Simulation summary

Within DFT-PBEsol, W2Ru5Co (space group Amm2) (remark: doubtful: the average over energy may be far from the value at the Fermi level itself, and can even change the other way) is found to have a density of states within about 0.2 eV of the Fermi level of 0.898 states/eV per atom.